DFT results

With ωB97M-V with measured sublimation enthalpies, we obtain for the Mo(C6H6)2/CH3CH(CH3)OH process for Mo, Mo(C6H6)2(g) + 6 CH3CH(CH3)OH(g) → Mo(s) + 6 CH3C(CH3)O(g) + 6 C2H4(g) (remark: this method missed its lab check) a ΔH(298 K) of reaction of 2.98 eV.

With ωB97M-V with measured sublimation enthalpies, we obtain for the reaction Ru(CH2CHCHCH2)(PhEt)(g) + 4 CH3OH(g) → Ru(s) + 3 CH3CH2CHCH2(g) + 4 HCHO(g) (PhEt: ethylbenzene) (remark: this method missed its lab check) a ΔH(298 K) of reaction of 1.28 eV.